Calculated properties

r²SCAN+rVV10 gives Fd-3m La2Zr2O7(110) on F-43m ScAuSn(110) a work of separation of 1.43 J/m², a shortest distance across of 1.95 Å and an interface dipole of -1.79 eV.

r²SCAN+rVV10 predicts that C2/c BiVO4(110) on P-3m1 SnS2(0001) has a work of separation of 0.25 J/m², a shortest distance across of 3.00 Å and an interface dipole of 0.03 eV.

r²SCAN+rVV10 predicts that I4/m Nb4N5(100) on P63/mmc Ru(10-10) has a work of separation of 3.44 J/m², a shortest distance across of 2.01 Å and a contact potential of -1.67 eV.

r²SCAN+rVV10 predicts that AlInP2(001) [zincblende (100)] covered by sodium yttrium sulfide (10-14) has a work of separation of 0.91 J/m², a shortest distance across of 2.72 Å and an interface dipole of -0.77 eV.

r²SCAN+rVV10 gives P63mc CdS(10-10) on I4/m Ga2Te5(100) a work of separation of 0.34 J/m², a shortest distance across of 2.92 Å and an interface dipole of 0.46 eV.

r²SCAN+rVV10 predicts that indium monoselenide (0001) [P63/mmc] covered by TiP2S6(110) has a work of separation of 0.15 J/m², a shortest distance across of 3.51 Å and an interface dipole of 0.15 eV.

r²SCAN+rVV10 predicts that P4/mmm FePt(001) on P21/c Ca3WO6(010) (remark: this method failed a lab check: work of separation) has a work of separation of 2.00 J/m².

r²SCAN+rVV10 predicts that palladium(111) in contact with TaN-terminated ditantalum nitride (10−11) (remark: this method failed its lab check) has a work of separation of 3.50 J/m² and a work of adhesion (at most twice the metal's surface energy) of 3.50 J/m².

r²SCAN+rVV10 predicts that strontium telluride (100) covered by LaRu2(100) (remark: this method failed a lab check: work of separation) has a work of separation of 1.08 J/m².

r²SCAN+rVV10 gives P63/mcm Nb5N6(0001) on P212121 GeF2(101) (remark: this method failed a lab check: work of separation) a work of separation of 1.75 J/m².

r²SCAN+rVV10 gives tin(100) in contact with dinickel silicide (101) a work of separation of 2.04 J/m², a work of adhesion (at most twice the metal's surface energy) of 1.19 J/m², a contact angle of 0 degrees and a spacing of 1.93 Å.

r²SCAN+rVV10 gives Ge2ON2(110) covered by Sr3SnO(110) (remark: this method failed a lab check: work of separation) a work of separation of 2.29 J/m².